Calculated properties

## clean Cu(111), reaction Hf(NMe2)4 → C8H23HfN4* + H* (by C-H scission; Hf(NMe2)4 = tetrakis(dimethylamido)hafnium) at a full inhibitor layer of 2,2,6,6-tetramethyl-3,5-heptanedione (enol) (bound by Hthd → C11H19O2* + ½ H2; 1.3 per nm²), less one molecule per cell,, 1.48 nm² cell
r²SCAN+rVV10 results
q_B(reacting Cu, TS) from Bader charge analysis: 0.12 e
q_B(reacting C, TS) from Bader charge analysis: 0.53 e
q_B(reacting H, TS) from Bader charge analysis: -0.23 e